Calculations on Ti<sub>2</sub>NbN<sub>3</sub> [Immm, orthorhombic] (+1% biaxial strain in the (100) plane) with DFT (PBE) yield a maximum first-shell bond length around nitrogen of 2.208 angstrom and an out-of-plane strain ε<sub>⊥</sub> for the (100) orientation of -0.654 %. Calculations on MnFe<sub>2</sub>PtPd<sub>8</sub> [Pmm2, orthorhombic] with DFT (PBEsol) yield a N(E) within ~0.4 eV of E<sub>F</sub> of 0.868 states/eV per atom, a spin polarization near the Fermi level of -26.68 % and a highest spin moment of any atom of 3.823 μB. Calculations on ordered Sn<sub>0.5</sub>Ge<sub>0.5</sub>O [I4mm, tetragonal] with r2SCAN+rVV10 yield a configurational energy (P4/nmm ordering taken as zero) of -1.970 meV per atom. With r2SCAN+D3(BJ), we obtain for Ti<sub>3</sub>Se<sub>5</sub>Te [P3m1, trigonal] a N(E) within ~0.2 eV of E<sub>F</sub> of 0.251 states/eV per atom. With PET-OMat-S (machine-learned potential), we obtain for ordered Ni<sub>2</sub>Ge<sub>0.25</sub>Si<sub>0.75</sub> [Pm, monoclinic] a heat of formation of -0.48 eV/atom. Calculations on ordered HgS<sub>0.5</sub>Te<sub>0.5</sub> [P3m1, trigonal] (-1% uniaxial strain along [0001]) with DFT (PBEsol) yield a lowest q = 0 optical phonon frequency ν<sub>opt</sub> (minus sign if imaginary) of 15.27 1/cm. With DFT (PBE), we obtain for TiTa2NbO8 [Pmmm] a heat of formation of -2.71 eV/atom. Calculations on WMo2S6 [Cm] with PBE+D3(BJ) yield an atomic volume of 17.2 A^3/atom.